Within r2SCAN, Ag₂ZnGeSe₂S₂ (space group No. 5) is found to have a calculated bandgap of 0.65 eV.